DFT results

When the La<sub>2</sub>SnSe<sub>5</sub>(100) surface [Pbam, orthorhombic] (4.0 Å film) is calculated with DFT (PBEsol), the surface formation energy is 0.51 J m⁻².